First-principles data

When MgAs$_2$ (I4$_1$22) is calculated with GGA-PBEsol, the ΔH$_f$ is -0.30 eV atom⁻¹.

We ran r²SCAN on SnHgAg$_2$SeS$_3$ (Cm) and found that its ΔH$_f$ is -0.32 eV atom⁻¹.

We ran GGA-PBEsol on AlNiCuHf (F$\bar{4}$3m) and found that its ΔH$_f$ is -0.51 eV atom⁻¹.

When Al$_5$Ir$_4$Mo (P4/mmm) is calculated with MACE-MPA-0 (machine-learned potential), the ΔH$_f$ is -0.78 eV atom⁻¹.

We ran GGA-PBEsol on Rb$_2$KF$_3$ (I4/mmm) and found that its ΔH$_f$ is -2.41 eV atom⁻¹.

When AuMgBa$_2$ (P3m1) is calculated with MACE-MPA-0 (machine-learned potential), the ΔH$_f$ is -0.36 eV atom⁻¹.

When AlGaIn₂Se₄ (I-42m, No. 121) is calculated with PET-OMAD-S (machine-learned potential), the ΔH$_f$ is -0.58 eV atom⁻¹.

When BaPd2 (P6/mmm) is calculated with optB88-vdW, the ΔH$_f$ is -0.55 eV atom⁻¹.

When RhPd$_3$Ti$_4$La$_2$ (Amm2) is calculated with r²SCAN, the ΔH$_f$ is -0.53 eV atom⁻¹.

When Cd$_3$PbTe$_4$ (Cm) is calculated with DFT-LDA, the ΔH$_f$ is -0.28 eV atom⁻¹.

We ran GGA-PBEsol on Ga$_6$Zr$_2$Sc (P6/mmm) and found that its ΔH$_f$ is -0.56 eV atom⁻¹.

We ran r²SCAN on PbRhZrLi (F$\bar{4}$3m) and found that its ΔH$_f$ is -0.62 eV atom⁻¹.